{"compound": "ordered Hf0.75Ti0.25S2", "space_group": "P-3m1", "system": "two-dimensional crystal, 2 layers", "method": "PET-OMAD-S+D3(BJ) (machine-learned potential)", "cleavage energy E_cl [J m⁻²]": 0.7}
{"compound": "BN", "space_group": "P-6m2", "system": "two-dimensional crystal, 4 layers", "method": "DFT-LDA", "remark": "doubtful: it includes the strain energy of another functional's geometry", "cleavage energy E_cl [J m⁻²]": 0.2}
{"compound": "MoAsF", "space_group": "R3m", "system": "two-dimensional crystal, 1 layer", "method": "DFT-LDA", "cleavage energy E_cl [J m⁻²]": 0.2}
{"compound": "TaSe2", "space_group": "P63/mmc", "system": "two-dimensional crystal, 4 layers", "method": "PBE+D3(BJ)", "cleavage energy E_cl [J m⁻²]": 0.6}